At the r2SCAN meta-GGA level, the (100) surface of NiCr2S4 (space group C2/m) shows a surface energy of 0.84 J/m2. According to r²SCAN+rVV10, In<sub>3</sub>ScSe<sub>6</sub> (space group No. 160) has a density of 5.33 g/cm³, an energy above competing phases of 11 meV/atom and a cohesive energy of 3.82 eV/atom.